Computed values

- orthorhombic Li5NBr2 (Immm), external pressure of 8 GPa: DFT (r2SCAN) longest distance from N to its first shell of neighbours 1.872 Å, change in volume -17.78 %
- In2Ga2N3As (Pmm2), +2.4% biaxial strain in the (010) plane: DFT (r2SCAN) longest distance from N to its first shell of neighbours 2.195 Å, strain normal to the (010) plane -1.603 %
- ScIn2AlN4 (Cmmm), -2% uniaxial strain along [001]: DFT (r2SCAN) longest distance from N to its first shell of neighbours 2.392 Å, mean transverse strain 0.459 %
- orthorhombic Mg3TaN3 (Cmcm), (100) plane strained biaxially by -2%: DFT (r2SCAN) longest distance from N to its first shell of neighbours 2.303 Å, strain normal to the (100) plane 1.930 %
- orthorhombic ordered YSc0.5In0.5N2 (Cmmm), (001) plane strained biaxially by +1.2%: DFT (r2SCAN) longest distance from N to its first shell of neighbours 2.530 Å, strain normal to the (001) plane -0.581 %
- monoclinic AlBN2 (Cm), external pressure of 1.5 GPa: r²SCAN+rVV10 longest distance from N to its first shell of neighbours 1.506 Å, change in volume -0.676 %
- orthorhombic MgZr3N (Pmmm), uniaxially strained by -2.4% along [100]: DFT (r2SCAN) longest distance from N to its first shell of neighbours 2.233 Å, mean transverse strain 0.439 %
- orthorhombic Mg2GaPN4 (Pmn21), (001) plane strained biaxially by -1.6%: DFT (r2SCAN) longest distance from N to its first shell of neighbours 1.667 Å, strain normal to the (001) plane 0.917 %